First-principles data

- transition state of the gas-phase protolysis Rh(EtCp)(CO)2 + CH3CH2OH → Rh(CH3CH2O)(CO)2 + EtCpH, singlet path; EtCpH: 1-ethylcyclopentadiene: ωB97X-D3(BJ) length of the breaking Rh–C bond 2.37 angstrom, breaking-bond Rh-C MBO 0.65, length of the breaking H–O bond 1.37 angstrom, breaking-bond H-O MBO 0.27, d(Rh–O) of the forming bond 2.03 angstrom, Mayer bond order of the developing rhodium–oxygen bond 0.46